Calculated properties

## Ge2HfSi2Ti2Zr (space group No. 6), (100) in-plane biaxial strain of -3%
DFT-PBEsol results
density of states within about 0.4 eV of the Fermi level: 0.393 states/eV per atom

## HfTi3Si4 (space group Pmn21), Pmn21 order with 20% unlike pairs
WC results
density of states within about 0.4 eV of the Fermi level: 0.389 states/eV per atom

## MoS8Ta2W (space group No. 156), (0001) in-plane biaxial strain of -0.5%
DFT (LDA) results
remark: doubtful
density of states within about 0.4 eV of the Fermi level: 0.319 states/eV per atom

## CNNbTa (space group No. 8)
DFT-PBEsol results
density of states within about 0.4 eV of the Fermi level: 0.383 states/eV per atom

## Ag7Au2Sn3 (space group No. 38), shear strain of +3.6% between the [010] and [100] directions
DFT-r2SCAN results
remark: doubtful
density of states within about 0.4 eV of the Fermi level: 0.273 states/eV per atom

## CdO6Sn5 (space group No. 25), (001) in-plane biaxial strain of -0.5%
DFT (LDA) results
remark: doubtful
density of states within about 0.4 eV of the Fermi level: 0.132 states/eV per atom

## C14 Laves phase Co2Ta, AFM, alternating (11-20) planes
DFT-PBE results
density of states within about 0.4 eV of the Fermi level: 1.464 states/eV per atom
largest spin moment on one atom: 0.001 μB
energy relative to the ferromagnetic start: 0.02 meV per Co atom

## Ba2CdH8Sn (space group No. 99), (001) in-plane biaxial strain of -2%
PBE+D3(BJ) results
density of states within about 0.4 eV of the Fermi level: 0.073 states/eV per atom
energy relative to the unstrained cell: 2.945 meV/atom
mean in-plane stress, positive in tension: -1.544 GPa